DFT results

the first transition state in the aqueous cleavage of the Zr-N bond of Zr(OH)3-NH2 (a cluster model of the oxidised surface of a nitride of Zr) by HCl, 3 further explicit waters, etchant at 1 mol/L, its parts already together, a path on which the metal first binds the new group; at this point: Zr-Cl forms by B3LYP-D4/C-PCM → interatomic distance r(Zr-N) for the bond to the departing group 2.345 Å, imaginary frequency magnitude 52 1/cm, r(Zr–Cl, forming) 3.393 Å, entering group–reaction centre–leaving group angle 67 deg
the transition state in the aqueous cleavage of the Zr-N bond of Zr(OH)3-NH2 (a cluster model of the oxidised surface of a nitride of Zr) by water, 3 further explicit waters, in pure water, hydrolysis; at this point: Zr-N breaks by B3LYP-D4/C-PCM → interatomic distance r(Zr-N) for the bond to the departing group 3.066 Å, imaginary frequency magnitude 113 1/cm
gaseous Zr(NHtBu)(OMe)3 by PBE0-D3(BJ) → coordination bond length Zr-N, central atom to ligand 2.050 Å, coordination bond length Zr-O, central atom to ligand 1.931 Å, IAO net atomic charge on the central zirconium atom 1.56 e, Bader charge of the central Zr atom 2.59 e
transition state of the gas-phase reaction Zr(N(CH3)2)4 + cyclo[NHSiH2NHSiH2] → Zr(NHSiH2NHSiH2N(CH3)2)(N(CH3)2)3, singlet path, step 2 of 2; second reactant: a molecular model of a silazane ring of two Si; surface modeled: silicon nitride by ωB97X-D3(BJ) → d(Zr–N) for the bond broken by the reaction 2.30 Å, Zr–N Mayer BO (bond cleaved in the reaction) 0.43, d(Si–N) for the bond broken by the reaction 1.88 Å, Si–N Mayer BO (bond cleaved in the reaction) 0.73, zirconium–nitrogen distance for the bond that the reaction forms 2.36 Å, Zr-N Mayer bond order (bond formed by the reaction) 0.36